Calculated properties

HfZr₂Se₅Te [Cm, no. 8], nanosheet, thickness 1 layer by PBE+D3(BJ) -> mean distance to the nearest neighbour 2.694 Å, height between the outermost atoms 3.495 Å, lattice constant a 3.756 Å, lattice constant b 19.60 Å
α-V₂O₅(010) surface, 5.8 Å slab by GGA-PBEsol -> mean distance to the nearest neighbour 1.691 Å, distance between the film's outermost nuclei 4.376 Å, shortest distance between two atoms 1.587 Å
CrSn₂(0001) surface [P6₂22, no. 180], 7.4 Å slab by GGA-PBEsol -> mean distance to the nearest neighbour 2.818 Å, distance between the film's outermost nuclei 5.259 Å, shortest distance between two atoms 2.709 Å
eta-AuSn₄(001) surface [Ccce, no. 68], 9.8 Å slab by GGA-PBEsol -> mean distance to the nearest neighbour 2.774 Å, distance between the film's outermost nuclei 8.722 Å, shortest distance between two atoms 2.722 Å
TaGeSi(0001) surface [P3₂12, no. 153], 6.6 Å slab by GGA-PBEsol -> mean distance to the nearest neighbour 2.617 Å, distance between the film's outermost nuclei 4.759 Å, shortest distance between two atoms 2.530 Å
MgZrRuIn [P4mm], (110) surface, 11.6 Å film by GGA-PBEsol -> mean distance to the nearest neighbour 2.743 Å, distance between the film's outermost nuclei 9.449 Å, shortest distance between two atoms 2.514 Å
TiNbSi4 [F222], (110) surface, 6.2 Å film by GGA-PBEsol -> mean distance to the nearest neighbour 2.439 Å, distance between the film's outermost nuclei 5.554 Å, shortest distance between two atoms 2.368 Å
YNi₂B₂C(100) surface [I4/mmm, no. 139], 7.0 Å slab by GGA-PBEsol -> mean distance to the nearest neighbour 1.822 Å, distance between the film's outermost nuclei 5.471 Å, shortest distance between two atoms 1.458 Å
HfTi₃N₂(010) surface [Amm2, no. 38], 6.9 Å slab by r²SCAN -> mean distance to the nearest neighbour 2.063 Å, distance between the film's outermost nuclei 6.034 Å, shortest distance between two atoms 1.989 Å
RuNi(112̄0) surface [R3̄m, no. 166], 6.5 Å slab by r²SCAN -> mean distance to the nearest neighbour 2.464 Å, distance between the film's outermost nuclei 4.962 Å, shortest distance between two atoms 2.429 Å
tetragonal SrTiO3 [I4/mcm], (100) surface, 5.5 Å film by GGA-PBEsol -> mean distance to the nearest neighbour 1.954 Å, distance between the film's outermost nuclei 4.646 Å, shortest distance between two atoms 1.766 Å
zinc-blende InSb [F-43m], (110) surface, 11.5 Å film by r²SCAN -> mean distance to the nearest neighbour 2.827 Å, distance between the film's outermost nuclei 9.823 Å, shortest distance between two atoms 2.807 Å
Fe₃Ni(010) surface [Cmmm, no. 65], 7.8 Å slab by GGA-PBEsol -> mean distance to the nearest neighbour 2.409 Å, distance between the film's outermost nuclei 5.907 Å, shortest distance between two atoms 2.380 Å
In₂PSb(112̄0) surface [P3m1, no. 156], 6.6 Å slab by GGA-PBEsol -> mean distance to the nearest neighbour 2.597 Å, distance between the film's outermost nuclei 5.165 Å, shortest distance between two atoms 2.502 Å
W₂MoSi₆(100) surface [C2/m, no. 12], 3.9 Å slab by GGA-PBEsol -> mean distance to the nearest neighbour 2.439 Å, distance between the film's outermost nuclei 2.775 Å, shortest distance between two atoms 2.319 Å
MoW3Te8, sheet by GGA-PBEsol -> mean distance to the nearest neighbour 2.736 Å, height between the outermost atoms 4.187 Å, lattice constant a 6.881 Å, lattice constant b 12.50 Å, mean distance from Mo to its 8 nearest neighbours 2.774 Å, mean distance from W to its 8 nearest neighbours 2.775 Å